DFT results

When MoCl5 adsorbed on a full inhibitor layer of ethanol (bound by EtOH + OH* → C2H5O* + H2O; 3.4 per nm²) on amorphous SiO2 with 4.1 OH per nm² (1.45 nm² cell, gas at 10 Pa) is calculated with transition-state theory on rev-vdW-DF2//r²SCAN+rVV10 (remark: not checked against measurements; one patch of a glass that a learned potential made; the slab has a lower form; with estimated vibrations), the log10 of the equilibrium fractional coverage by the intact molecule, ignoring reactions (400 °C) is -9.4. When dicarbonyl(methylcyclopentadienyl)(nitrosyl)molybdenum adsorbed on β-Si$_3$N$_4$(0001) with surface group densities of 6.0 nm⁻² (OH) and 6.0 nm⁻² (NH) (at a gas pressure of 10 Pa, in a 1.50 nm² simulation cell) is calculated with transition-state theory on optB88-vdW//r²SCAN+rVV10 (remark: not checked against measurements; the slab has a lower form), the log10 of the equilibrium fractional coverage by the intact molecule, ignoring reactions (250 °C) is -6.1. When bis(acetylacetonato)dicarbonylruthenium adsorbed on a full inhibitor layer of aniline (bound by aniline → C6H6N* + ½ H2; 1.9 per nm²), less one molecule per cell, on bare (0001) face of ruthenium (at a gas pressure of 10 Pa, in a 1.57 nm² simulation cell) is calculated with transition-state theory on optB88-vdW//r²SCAN+rVV10 (remark: not checked against measurements; with estimated vibrations), the log10 of the equilibrium fractional coverage by the intact molecule, ignoring reactions (250 °C) is 0.0. When HfCl4 adsorbed on bare (110) face of tungsten (at a gas pressure of 10 Pa, in a 1.13 nm² simulation cell) is calculated with transition-state theory on r²SCAN+rVV10, the log10 of the equilibrium fractional coverage by the intact molecule, ignoring reactions (250 °C) is 0.0.